DFT results

K2NaNpCl6 (P2_1/c); r2SCAN+U; Np-projected spin moment magnitude from a calculation with spin-orbit coupling: 3.57 μB; net spin magnetisation including spin-orbit coupling: 3.88 μB per formula unit